Computed values

| Crystal | Space group | System | Theory | Remark | Defect formation energy [eV] |
|---|---|---|---|---|---|
| Sc2IrCrO8 | Cmmm | neutral Ir-on-Sc antisite, 24-atom cell, from the pure elements | HSE06 | doubtful: it includes the strain energy of another functional's geometry | 5.68 |
| lead ferrotantalate (Pb2FeTaO6) | Amm2 | neutral missing lead atom (V_Pb), pure-element reservoirs, 30-atom supercell | PBEsol | not the ground state | 1.93 |
| Mg2Ge | P31m | neutral Ge vacancy (site 2 of 2), 27-atom cell, Ge-rich | r2SCAN | - | 1.74 |
| Na4Ag2PSb | Amm2 | neutral P vacancy, 32-atom cell, from the pure elements | vdW-DF3-opt1 | doubtful: it includes the strain energy of another functional's geometry | 2.04 |
| Cs4CaF5 | I4/m | neutral Cs vacancy, 30-atom cell, from the pure elements | LDA | doubtful: it includes the strain energy of another functional's geometry | 0.63 |
| Y2Fe3Al intermetallic | P63/mmc | neutral missing aluminum atom (V_Al), pure-element reservoirs, 36-atom supercell | PET-OMat-S (machine-learned potential) | - | 2.61 |
| Ni2HfGe2 (nickel hafnium germanide) | P4/nmm | neutral missing nickel atom (V_Ni) (4-fold site), pure-element reservoirs, 40-atom supercell | r2SCAN | - | 1.01 |
| Pd14CuBi intermetallic | Amm2 | neutral copper on the palladium site (Cu_Pd) (site 1 of 7), pure-element reservoirs, 32-atom supercell | HSE06 | doubtful: it includes the strain energy of another functional's geometry | -0.45 |
| SnGe (tin germanide) | R3m | neutral missing germanium atom (V_Ge) (site 1 of 7), 42-site supercell, μ_Sn at the Sn-rich limit | SevenNet-0 (machine-learned potential) | - | 1.04 |
| MgCd2Zn3Se6 (magnesium cadmium zinc selenide) | P3m1 | neutral magnesium on the cadmium site (Mg_Cd) (site 1 of 2), pure-element reservoirs, 36-atom supercell | HSE06 | doubtful: it includes the strain energy of another functional's geometry | -1.42 |
| NaAcFeH6 | P3m1 | neutral H vacancy (site 1 of 2), 27-atom cell, from the pure elements | rSCAN | doubtful: it includes the strain energy of another functional's geometry | 1.36 |
| ScInAlN3 | C2/c | neutral Al-on-In antisite, 36-atom cell, from the pure elements | PET-MAD-S 1.6 (machine-learned potential) | - | -2.84 |